DFT results

With r2SCAN on r2SCAN+rVV10 geometries, we obtain for a C atom (in a molecule with no bond to the surface; bonded to H, 2 C and Hf; one of 8 alike) of intact adsorbed Hf(MeCp)2Me(OMe) on trimethylsilylated α-cristobalite SiO₂(101) (2.4 OSiMe3/nm², 2.4 OH/nm²) (areal coverage of 0.61 per square nanometer) (remark: one of several forms of this termination) a Bader atomic charge q(C) in the electronic ground state of -0.15 e, a C Bader charge (core-hole state, incl. hole charge) of -1.28 e, a Bader electrons gained by the adsorbate upon core-hole creation (overestimates the charge transfer) of 0.05 and a range of initial-state C 1s core-level shifts among like atoms (max − min) of 0.40 eV. Calculations on a C atom (in C2H6In; bonded to 3 H and In; one of 2 alike) of reacted InMe3 (split into C2H7InO (with OH from the slab, with no bond to the surface) and CH3 (on Si)) on silicon (111) surface with one OH bonded to every outermost atom (areal coverage of 0.87 per square nanometer) with r2SCAN on r2SCAN+rVV10 geometries (remark: an idealized termination; other products may be lower) yield a Bader atomic charge q(C) in the electronic ground state of -0.35 e, a C Bader charge (core-hole state, incl. hole charge) of -1.20 e, a Bader electrons gained by the adsorbate upon core-hole creation (overestimates the charge transfer) of 0.15 and a range of initial-state C 1s core-level shifts among like atoms (max − min) of 0.09 eV. Calculations on a C atom (in a molecule with no bond to the surface; bonded to H, O and C) of intact adsorbed benzaldehyde on Ru(0001), with a full layer of H in fcc hollows (coverage 0.99 per nm²) with r2SCAN on r2SCAN+rVV10 geometries yield a Bader atomic charge q(C) in the electronic ground state of 1.00 e. Calculations on a C atom (in C5HF6O2; bonded to O and 2 C; one of 2 alike) of reacted hexafluoroacetylacetone (enol) (split into C5HF6O2 (on Hf) and H (on O)) on HfO₂(001) (monoclinic, fluorinated, bridging F: 7.6 nm⁻²) (areal coverage of 0.95 per square nanometer) with r2SCAN on r2SCAN+rVV10 geometries (remark: one of several forms of this termination; the surface is metastable, as it has a lower form; other products may be lower; less sure, as electrons probably drifted into a level that the hole pulls down) yield a C Bader charge (core-hole state, incl. hole charge) of -0.26 e and a Bader electrons gained by the adsorbate upon core-hole creation (overestimates the charge transfer) of 0.18.